compound  space group  method  calculated bandgap [eV]
monoclinic Ra2AcNbO6  C2/m  HSE06 with spin-orbit coupling  4.38
cubic LuPdTe  F-43m  DFT-r2SCAN  0.00
tetragonal LaBi2O4I  P4/mmm  r²SCAN+rVV10  1.66
MgBe2F6  C2  DFT-HSE06  9.57